When Mn5W(PO4)6 in P1 is calculated with r²SCAN+U, the electron DOS effective mass is 2.9 mₑ, the effective density of states for electrons at T = 300 K is 1.3e+20 per cm³, the splitting between the lowest CB and the next like-spin CB is 0.37 eV, the exchange splitting between the conduction band minima of the two spin channels is 0.82 eV, the mh* is 21 mₑ and the hole DOS effective mass is 10 mₑ.
When KHIF in Cm is calculated with r²SCAN+rVV10, the electron DOS effective mass is 0.36 mₑ, the effective density of states for electrons at T = 300 K is 5.3e+18 per cm³, the energy of the next conduction band above the lowest one is 1.23 eV, the mh* is 2.9 mₑ, the hole DOS effective mass is 5.3 mₑ and the effective density of states in the valence band at 300 K is 3.1e+20 per cm³.